compound & space group & functional & E$_{mix}$ (ref. Ga$_{3}$AlN$_{2}$P$_{2}$ and In$_{3}$AlN$_{2}$P$_{2}$, both R3m) [meV atom⁻¹] \\
\hline
In$_{2}$GaAlN$_{2}$P$_{2}$ & Pm & PBEsol & -11.59 \\
InGa$_{2}$AlN$_{2}$P$_{2}$ & Pm & r2SCAN & -39.51 \\